Simulation summary

[r2SCAN] tolovkite (IrSbS) in P2_13, (100) slab: surface energy = 1.25 J/m²
[r2SCAN] Li2Nd3In4 in Amm2, (013) surface: surface energy = 0.98 J/m²
[r2SCAN] Ca3LaCr2Ti2O12 in P1, (111) surface: surface energy = 1.30 J/m²
[r2SCAN] IrY3 in Pnma, (021) slab (remark: perhaps lowered by a distortion): surface energy = 1.10 J/m²
[r2SCAN] BaGe7P12 in R-3, (12-32) slab (remark: perhaps lowered by a distortion): surface energy = 0.04 J/m²
[r2SCAN] SnTi3 in Pm-3m, (211) slab: surface energy = 1.68 J/m²
[r2SCAN] perovskite NbCaO3, (001) slab: surface energy = 1.38 J/m²
[r2SCAN+U] Ba4FeTaO8 in Cmmm, (100) surface: surface energy = 0.50 J/m²
[r2SCAN+rVV10] Hg3Bi4Sb2 in P-1, (011) surface: surface energy = 0.44 J/m²
[r2SCAN] Ti5Te8 in C2/m, (31-2) slab: surface energy = 0.39 J/m²
[r2SCAN+rVV10] BI3 in P63/m, (10-10) surface: surface energy = 0.13 J/m²
[r2SCAN] FeSbTe in P2_1/c, (100) slab: surface energy = 0.46 J/m²